DFT results

orthorhombic ScGa5As [#47] by r2SCAN meta-GGA -> enthalpy of formation -0.39 eV per atom
Ga2CrO5 [P2/m] by r²SCAN+U -> cell volume per atom 10.6 Å^3/atom